orthorhombic AgAlO$_2$, cobalt incorporated on the silver sublattice (Co$_{\mathrm{Ag}}$), 1/8 substitution
functional: MS1
remark: doubtful: the moment doesn't fit the electron count, so bands are partly filled on this k-mesh
net spin moment of the cell: 2.985 μB
largest spin moment on one atom: 2.683 μB

Ba$_2$Hf$_3$O$_8$ in C2/m, phosphorus incorporated on the oxygen sublattice (P$_{\mathrm{O}}$) (site 1 of 3), 1/16 substitution
functional: vdW-DF
net spin moment of the cell: 1 μB
largest spin moment on one atom: 0.576 μB

TaPt$_2$Se$_6$ in P$\bar{3}$m1, vanadium incorporated on the tantalum sublattice, 1/4 substitution
functional: HSE03
remark: doubtful: differences from other cells or methods may come from unequal k-meshes, smearings or other settings
net spin moment of the cell: 2.178 μB

Mg$_3$BN$_3$ in P4/mmm, platinum incorporated on the boron sublattice (Pt$_{\mathrm{B}}$), 1/8 substitution
functional: LDA
remark: doubtful: the moment doesn't fit the electron count, so bands are partly filled on this k-mesh
net spin moment of the cell: 2.506 μB
largest spin moment on one atom: 0.565 μB

Ag$_3$VTe$_4$ in P$\bar{4}$3m, cadmium incorporated on the silver sublattice (Cd$_{\mathrm{Ag}}$), 1/12 substitution
functional: r2SCAN
net spin moment of the cell: 1 μB
largest spin moment on one atom: 1.021 μB

Y$_2$Sc$_2$In$_3$N$_7$ in C2/m, neutral vacancy on the scandium sublattice (V$_{\mathrm{Sc}}$), 42-atom supercell
functional: r2SCAN
remark: doubtful: the moment doesn't fit the electron count, so bands are partly filled on this k-mesh
net spin moment of the cell: 2.186 μB
largest spin moment on one atom: 0.331 μB

cubic perovskite BaFeO$_3$, selenium incorporated on the oxygen sublattice (Se$_{\mathrm{O}}$), x_Se = 16.7%
functional: HSE06
net spin moment of the cell: 8 μB
largest spin moment on one atom: 3.731 μB

Ta$_2$CrB$_6$ in P6/mmm, neutral vacancy on the chromium sublattice (V$_{\mathrm{Cr}}$), 36-atom supercell
functional: r2SCAN
remark: doubtful
net spin moment of the cell: 6.125 μB
largest spin moment on one atom: 2.318 μB